Ga vacancy near the interface of SiO₂ on polar Al₀.₂₅Ga₀.₇₅N, d = 1.2 Å from interface 2 into Al₀.₂₅Ga₀.₇₅N, (000-1) N-face of Al₀.₂₅Ga₀.₇₅N abutting SiO₂, NN: 4 N by DFT-HSE06 (remark: one site in one model; the defect moves or rebonds away from this site; not converged with the cell's size; an unsure charge correction; this method missed its lab check; includes rebonding) => optical (vertical) defect level for charge -2 → -3, referenced to the valence band edge of Al₀.₂₅Ga₀.₇₅N 3.53 eV, reorganization energy in the final charge state, q = -2 → -3 1.25 eV, optical (vertical) defect level for charge -3 → -2, referenced to the valence band edge of Al₀.₂₅Ga₀.₇₅N 1.30 eV, reorganization energy in the final charge state, q = -3 → -2 0.98 eV, configuration-coordinate difference ΔQ between the -2 and -3 charge states 3.1 amu^½ Å
substitutional N on the O site near the interface of Al₂O₃ on Al₀.₂₅Ga₀.₇₅N(0001), a-Al₂O₃/Al₀.₂₅Ga₀.₇₅N(0001) Ga-face, interface 1, 2.8 Å into the a-Al₂O₃, site bonded to 4 Al by DFT-HSE06 (remark: one site in one model; a metastable level; includes a wider rearrangement of the stack; its depth differs with its charge; this method missed its lab check; includes rebonding) => optical (vertical) defect level for charge 0 → +1, referenced to the valence band edge of Al₀.₂₅Ga₀.₇₅N -0.25 eV, reorganization energy in the final charge state, q = 0 → +1 2.53 eV, configuration-coordinate difference ΔQ between the +1 and 0 charge states 11.0 amu^½ Å